Q: What does PET-OMat-S (machine-learned potential) give for Cs2Li2TeSe3 (space group P3m1) (at 0.5 GPa)?
A: The volume is 35.4 Å³ per atom.

Q: What does DFT-r2SCAN give for TaNbO5 (space group Pm) (at 1.5 GPa)?
A: The longest distance from Ta to its first shell of neighbours is 2.171 Å and the change in volume is -0.664 %.

Q: What does SevenNet-l3i5 (machine-learned potential) give for GeSi2O6 (space group C2) (+1.6% (001) biaxial strain)?
A: The volume is 14.0 Å³ per atom.

Task: estimate the DFT-PBE result for Pd3Au3Al2 (space group R-3m).
Answer: density 11.87 g/cm³, mean distance to the nearest neighbour 2.653 Å, lattice constant a 4.326 Å, lattice constant c 24.96 Å and mean distance from the Al site to its 10 nearest neighbours 2.742 Å

Task: estimate the PBE+D3(BJ) result for TiPt2SeTe5 (space group P3m1) (on the lattice of HfPt2SeTe5).
Answer: mean distance to the nearest neighbour 2.692 Å and mean distance from the Ti site to its 6 nearest neighbours 2.740 Å

Task: estimate the DFT (LDA) result for cubic tungsten(VI) oxide (-1.6% uniaxial deformation along [001]).
Answer: energy relative to the unstrained cell 8.416 meV/atom and uniaxial stress, positive in tension -11.86 GPa

Q: What does DFT-HSE06 give for a sheet of GeBi2Te4?
A: The calculated smallest direct gap is 1.544 eV.

Task: estimate the DFT-r2SCAN result for ordered Ga0.5Al0.5P0.5As0.5 (space group R3m).
Answer: hole mass (harmonic mean over directions) 0.258 m_e

Task: estimate the DFT-PBEsol result for Pt3Ge (space group C2/m) (3 GPa).
Answer: volume 14.8 Å³ per atom

Q: What does r2SCAN+rVV10 give for Mn3PtTe4 (space group C2/m) (spins ferromagnetic)?
A: The net magnetic moment is 1.45 μB per atom.

Q: What does HSE06+D3(BJ) give for InAl2As2Bi (space group P3m1)?
A: The calculated band gap is 0.00 eV.

Q: What does DFT-r2SCAN give for Dy2IrNi (space group Fm-3m)?
A: The net magnetic moment is 2.44 μB per atom.

Q: What does DFT-PBE give for TiCo2Pd (space group P4mm)?
A: The lowest optical phonon at the zone centre (negative if imaginary) is 108.6 cm⁻¹.

Q: What does DFT (LDA) give for ordered HfSn0.5Si0.5O4 (space group I-4m2) (+2% (001) biaxial strain)?
A: The volume is 11.9 Å³ per atom.

Task: estimate the PBE+U result for GdAl3C3 (space group P63/mmc).
Answer: volume 12.9 Å³ per atom

Q: What does DFT-r2SCAN give for InGaO3 (space group R-3)?
A: The hole mass (harmonic mean over directions) is 1.778 m_e.